Simulation summary

Crystal, Symmetry, Case, Method, Calculated HOMO-LUMO gap [eV]
SnGeSeTe, R3m, "I substituting for Se, 25% I", PBE, 0.000
HfSiS, P4/nmm, "Ti_Hf center, doped at 1 in 8, biaxially strained by -1% in the (001) plane", PBEsol, 0.000
ordered GaP0.5Sb0.5, P-4m2, "neutral P_Ga center, calculated in a cell of 32 atoms", optB88-vdW, 0.000
Ga5AlN3P3, P3m1, "O_N center (next to 4 Ga), site fraction 1/12", r2SCAN, 0.000
InAlO3, P6_3/mmc, "neutral V_O center (3-fold site), calculated in a cell of 30 atoms", PBE0@PBE, 2.228
Cd3Hg2Se2Te3, Cm, -, HSE06, 0.152
CrAsBr, R3m, -, optB88-vdW+U, 0.000
ordered Ga0.5Al0.5N, P3m1, "Mn_Al center (site 2 of 2), 25% Mn doping, +2% biaxial strain in the (0001) plane", PBEsol+U, 0.000